DFT results

Task: estimate the HSE06 result for BaMgO2 (Pmma).
Answer: theoretical band gap 0.67 eV